DFT results

With DFT-HSE06, we obtain for O_i-C_i in 4H-silicon carbide (4H polytype, charge +1, spin 1/2, about Cs symmetry, nucleus: C with 1 C at 1.44 Å and 3 Si at 1.85 to 1.92 Å, 1.44 Å from the atom with the most spin) a principal ¹³C hyperfine coupling constant of smallest magnitude of 2.42 MHz, a ¹³C hyperfine principal value A2 (intermediate in magnitude) of -17.9 MHz, a ¹³C hyperfine tensor eigenvalue with the largest absolute value of -20.1 MHz and a core contribution to A_iso(¹³C) of -5.40 MHz.
With DFT-HSE06, we obtain for H_i-C_Al in alpha-alumina (charge -1, spin 1/2, about C1 symmetry, nucleus: C with 1 H at 1.05 Å and 2 O at 1.40 to 1.42 Å, part of the defect and with the most spin) (remark: this charge is never the stable one) a principal ¹³C hyperfine coupling constant of smallest magnitude of 366 MHz, a ¹³C hyperfine principal value A2 (intermediate in magnitude) of 370 MHz, a ¹³C hyperfine tensor eigenvalue with the largest absolute value of 602 MHz and a core contribution to A_iso(¹³C) of -82.0 MHz.
Calculations on H_i-v_C in cubic diamond (carbon) (charge -2, spin 1/2, about Cs symmetry, nucleus: C with 4 C at 1.48 to 1.55 Å, 1.48 Å from the atom with the most spin, mean of 2 alike, the higher in isotropic coupling's size of 2 such) with DFT-HSE06 yield a principal ¹³C hyperfine coupling constant of smallest magnitude of -13.7 MHz, a ¹³C hyperfine principal value A2 (intermediate in magnitude) of -15.8 MHz, a ¹³C hyperfine tensor eigenvalue with the largest absolute value of -16.3 MHz and a core contribution to A_iso(¹³C) of 1.86 MHz.
Calculations on C_Si-C_Si in β-silicon nitride (charge +1, spin 1/2, about Cs symmetry, nucleus: C with 3 N at 1.36 to 1.40 Å, part of the defect, 2.67 Å from the atom with the most spin) with DFT-HSE06 yield a principal ¹³C hyperfine coupling constant of smallest magnitude of -0.49 MHz, a ¹³C hyperfine principal value A2 (intermediate in magnitude) of -0.70 MHz, a ¹³C hyperfine tensor eigenvalue with the largest absolute value of 1.79 MHz and a core contribution to A_iso(¹³C) of -0.11 MHz.